Computed values

HSE06 gives FeAlBP3O12 (P-3) (temperature: 300) (remark: without scattering by spins) an average lattice thermal conductivity without isotope scattering at 300 K from the Boltzmann transport equation using HSE06 of 5.62 W/(m K).